* Al1 La1 Ni1 (P6̄2m): DFT-PBEsol volume 19.3 Å³ per atom
* Co1 Pd5 (Cmmm): DFT-PBEsol density of states within about 0.2 eV of the Fermi level 1.420 states/eV per atom, spin polarisation near the Fermi level -53.93 %, largest spin moment on one atom 2.109 μB
* CoCu (P3m1): PBEsol+DMFT largest lasting moment of a d shell in the paramagnet 0.769 μB, largest instantaneous moment of a d shell 1.595 μB, mass enhancement of the quasiparticles 2.099
* InB3NP3 (Pm): DFT-HSE06 calculated band gap 0.00 eV
* carbon dioxide (P4₂/mnm), initialized in the P41212 phase: rVV10 energy relative to the R-3c structure -1.75 meV/atom
* Na4 P2 Zn1 (R3̄m): PET-MAD-S 1.6+D3(BJ) (machine-learned potential) formation energy -0.52 eV per atom
* ZnIn4As4S (R3m), on the lattice of ZnGa4As4S: DFT-HSE06 calculated smallest direct gap 1.051 eV
* Hf1 Se6 Ta1 Zr1 (P3m1), ε_biax = +1% in the (0001) plane: rev-vdW-DF2 volume 24.2 Å³ per atom
* Ba1 Mg2 O8 P2 (P3̄): SevenNet-0 (machine-learned potential) lowest optical phonon at the zone centre (negative if imaginary) 73.27 cm⁻¹
* Cd2 Hg1 Se4 Zn1 (Amm2): DFT-HSE06 calculated band gap 1.09 eV
* Fe1 Mn1 Pt1 Ti1 (Pmmm), under uniaxial strain of -2.4% in the [001] direction: DFT-r2SCAN (remark: doubtful) volume 14.1 Å³ per atom
* Eu2 H6 Zn1 (P3̄m1): MACE-MPA-0 (machine-learned potential) lowest optical phonon at the zone centre (negative if imaginary) 108.3 cm⁻¹
* O8 Sb1 V3 Zn2 (R3̄m): PET-OMat-S (machine-learned potential) (remark: not the ground state) bulk modulus 139 GPa
* CuAs2O6 (P-1), -0.8% uniaxial strain along [010]: HSE06+D3 lattice constant a 4.692 Å, lattice constant b 5.064 Å, lattice constant c 5.439 Å, density 4.054 g/cm³, mean distance to the nearest neighbour 1.730 Å, shortest distance from Cu to its first shell of neighbours 1.890 Å
* Au2 Ni1 Sn1 (P4/mmm): SevenNet-l3i5 (machine-learned potential) formation energy -0.02 eV per atom
* Cs2 F1 Nb1 O3 (I4mm): SevenNet-0 (machine-learned potential) lowest optical phonon at the zone centre (negative if imaginary) -174.8 cm⁻¹
* Mo1 Nb2 O8 (Cmm2), under uniaxial strain of -1.2% in the [010] direction: WC volume 13.9 Å³ per atom
* As1 B5 P2 Sb2 (R3m), ordered R3m structure with 12% unlike-atom pairs: DFT-HSE06 volume 14.4 Å³ per atom
* Ga4 S2 Se1 Te1, nanosheet, uniaxial ε = +1.5% along the shortest lattice translation: DFT (LDA) (remark: doubtful) ionization potential 5.91 eV
* Ti4CoSe8 (C2/m): DFT-HSE06 (remark: doubtful: it includes the strain energy of another functional's geometry) formation energy -1.19 eV per atom
* C1 N4 Si2 (Aea2), ε_biax = -3% in the (010) plane: DFT-HSE06 calculated band gap 5.79 eV
* orthorhombic perovskite calcium zirconium oxide: DFT-PBEsol bulk modulus 161 GPa [experiment: bulk modulus = 154 GPa]
* Fe3GaGe2 (P6/mmm): DFT-r2SCAN (remark: doubtful) formation energy -0.07 eV per atom
* Ba2 Hg1 O6 Ru1 (Fm3̄m): MACE-MPA-0 (machine-learned potential) formation energy -1.66 eV per atom